DFT results

the reaction COH* → OH* + C* on Mo(321)
functional: optB88-vdW//rev-vdW-DF2
remark: the same calculation in rev-vdW-DF2 missed its lab check
forward activation barrier from the adsorbed reactant: 0.28 eV

the gas-phase reaction BMe → B + Me
functional: ωB97M-V//PBE0-D3(BJ)
remark: not checked against measurements
reaction enthalpy for bond cleavage at 298 K: 398.4 kJ/mol
Gibbs free energy of reaction at 298 K and 1 bar: 361 kJ/mol
Gibbs free energy of reaction at 500 K and 1 bar: 335 kJ/mol
Gibbs free energy of reaction at 700 K and 1 bar: 309 kJ/mol

β-Si3N4(0001) with mixed OH/NH termination (6.0 and 6.0 groups per nm², respectively), tetraisopropoxohafnium adsorbed, 1.50 nm² slab cell, gas phase at 10 Pa
functional: transition-state theory on rev-vdW-DF2//r2SCAN+rVV10
remark: not checked against measurements; the slab has a lower form
log10 of the equilibrium fractional coverage by the intact molecule at 250 °C, ignoring reactions: -4.8

gas-phase reaction RhCp(cod) → RhCp + cod, cod: 1,5-cyclooctadiene
functional: ωB97M-V//PBE0-D3(BJ)
remark: not checked against measurements; unsure, as CCSD(T) disagrees
reaction enthalpy for bond cleavage at 298 K: 332.6 kJ/mol
Gibbs free energy of reaction at 298 K and 1 bar: 272 kJ/mol
Gibbs free energy of reaction at 500 K and 1 bar: 230 kJ/mol
Gibbs free energy of reaction at 700 K and 1 bar: 189 kJ/mol

diamond cubic Si (space group Fd-3m), Rh on Si's site, charge 0, spin 1/2, about C3v symmetry, nucleus: Rh with 4 Si at 2.30 to 2.34 Å, part of the defect, 2.34 Å from the atom with the most spin
functional: PBEsol on HSE06 geometries
remark: sensitive to the k-mesh
integrated spin magnetization in the atom's Voronoi volume: 0.164 electrons

clean α-MoO3(010) surface with an adsorbed Mo_3 cluster, not reacted with the substrate
functional: rev-vdW-DF2
remark: the same calculation in r2SCAN+rVV10 missed its lab check; an atom lies within the surface
energy of the heaped or upright form less the flat-lying form: 0.01 eV

dissociation of SiH2OCH(CH2N(CH3)2)(CH3)* into dmap* and SiH2* on the Ni(111) surface, dmap: 1-dimethylamino-2-propoxide
functional: rev-vdW-DF2
length of the breaking O-Si bond in the transition state: 2.38 Å
transition-state imaginary-mode wavenumber with immobile slab atoms, sign dropped: 169 1/cm
net Bader charge of the adsorbate at the transition state: -0.05 e
ΔZPE‡ (forward): -0.03 eV

one Hf atom on free-standing single-layer h-BN with a one-ring hole of six atoms, mono-H-terminated at its 6 rim atoms
functional: r2SCAN+rVV10
remark: this method missed its lab check; a lower state that displaces an atom of the sheet isn't counted
depth of the deepest binding site below the free-atom energy (positive if bound): 1.22 eV
adsorption energy at the most stable site relative to bulk Hf, negative if more stable than the bulk: 5.47 eV
energy at the most stable site relative to an adatom on the pristine sheet: -0.35 eV

gas-phase dissociation GeH(OMe)3 → GeH(OMe)2 + OCH3
functional: PBE0-D3(BJ)//ωB97X-D3(BJ)
remark: not checked against measurements
ΔE_diss(0 K): 3.64 eV

amorphous Al2O3 with 7.2 OH groups/nm², O atom (bonded to C and Hf; accepting an H bond from O; one of 2 alike) of intact adsorbed Hf(OMe)4, θ = 0.90 nm⁻²
functional: PBEsol ΔSCF on r2SCAN+rVV10 geometries
remark: not checked against measurements; one small patch, and a learned potential made the glass; the surface is metastable, as it has a lower form; partly dissociated, with a bond stretched by over 18%; a bond of the surface opens
ΔBE(O 1s) vs. O bonded to C and Hf in Hf(OMe)4(g): -1.09 eV

pair of neutral Co and Cu atoms in vacuum, lowest electronic state found, unrestricted calculation
functional: scalar-relativistic r2SCAN
⟨S²⟩ value at R = 0.6 Å: 2.01
⟨S²⟩ value at R = 0.7 Å: 2.01
⟨S²⟩ value at R = 0.8 Å: 2.22
⟨S²⟩ value at R = 0.9 Å: 6.01
⟨S²⟩ value at R = 1 Å: 1.43
⟨S²⟩ value at R = 1.1 Å: 0.79

ordered In0.125Al0.875N (space group Cm), substitutional C impurity at the In site, ordered alloy
functional: r2SCAN with HSE06 band edges
remark: a charge may not be stable; the host's gap may be too narrow; this method missed its lab check
(0/+1) defect level above the top of the valence band: 3.80 eV
(0/+1) defect level below the bottom of the conduction band: 0.73 eV
(−1/0) defect level above the top of the valence band: 3.98 eV
(−1/0) defect level below the bottom of the conduction band: 0.55 eV